DFT results

r²SCAN predicts that an O vacancy near the interface of amorphous Al2O3 on amorphous SiO2 (3.2 Å into the amorphous Al2O3 from interface 2, at a site bonded to 3 Al) (remark: one site in one model; shallow levels aren't counted; a lower structure may be missing) has a preferred charge state for a Fermi level at the valence band top of amorphous Al2O3 of 2 e and a stable defect charge for the Fermi level at the bottom of the conduction band of amorphous Al2O3 of 0.00 e.